Simulation summary

Task: estimate the GGA-PBEsol result for ordered Ga₀.₆Al₀.₄P₀.₄Sb₀.₆ in R3m, #160.
Answer: bulk modulus B0 63 GPa

Q: What does SevenNet-0 (machine-learned potential) give for CuGeSbTe in R3m?
A: The volume per atom is 28.2 Å3/atom.

Q: What does GGA-PBEsol give for Cs₂RbI₃ in P3̄m1, #164?
A: The E_form is -1.68 eV atom⁻¹.

Task: estimate the BEEF-vdW result for ordered Hf₀.₅Zr₀.₅B₂ in Pmmm, #47 (1 + 1 superlattice).
Answer: E_form -1.02 eV atom⁻¹

Q: What does TM give for TiSnS₂Se₂ in Pm, #6 (at 4 GPa)?
A: The DOS within ~0.2 eV of EF is 0.229 states/eV per atom.

Task: estimate the r²SCAN result for cubic LaAlO₃.
Answer: highest Γ-point phonon frequency of the simulation cell 786.8 1/cm

Task: estimate the HSE06 result for ordered ZnIn₀.₅Ga₀.₅ in P4/mmm, #123.
Answer: calculated energy gap 0.00 eV

Task: estimate the r²SCAN result for permingeatite (Cu₃SbSe₄).
Answer: a 5.664 Å, c-axis length 11.29 Å, ρ_calc 5.760 g/cc and nearest-neighbor distance averaged over all atoms 2.426 Å
Experimentally, it has a = 5.654, c = 11.256 Å (tetragonal) and a density of 6 g/cm³ (298 K, pycnometric).